DFT results

formula  symmetry  system  method  remark  result
NaIn2ClBr2  I4/mmm  -  HSE  -  heat of formation -1.09 eV atom⁻¹
trigonal GaB$_2$P$_3$  P3m1, No. 156  -  r²SCAN  -  lowest ω$_{opt}$(Γ) (< 0 if imaginary) 115.2 cm^-1
monoclinic carborundum  C2/m, No. 12  under uniaxial strain of -2.4% in the [100] direction  PET-OMat-S (machine-learned potential)  -  E(ε) − E(0) 7.328 meV per atom; applied uniaxial stress (σ > 0 for tension) -8.752 GPa
cubic InLaF$_6$  Fm-3m, No. 225  -1% equibiaxial strain in (001)  WC  -  calculated direct gap E$_g$,dir 6.319 eV
tetragonal TaNaLi$_2$S$_4$  P-42m, No. 111  +1.5% equibiaxial strain in (001)  GGA-PBEsol  -  static dielectric constant κ 3.8
rhombohedral AgTcF$_6$  R-3, No. 148  -  GGA-PBEsol  without LO-TO splitting  top zone-centre optical mode 609 cm^-1
monoclinic Al$_2$Sc$_2$YN$_5$  Cm, No. 8  -  B3PW91  -  calculated band gap E$_g$ 1.95 eV
TiRh2Sn  I4/mmm  -  GGA-PBEsol  -  elastic Debye temperature θ$_D$ 377.9 K